Computed values

crystal & space group & case & method & remark & computed band-gap energy [eV] \\
\hline
Mg6MnGa2 & P-62m & (10-10) surface, 13.9 Å film & DFT-r2SCAN & not the ground state & 0.00 \\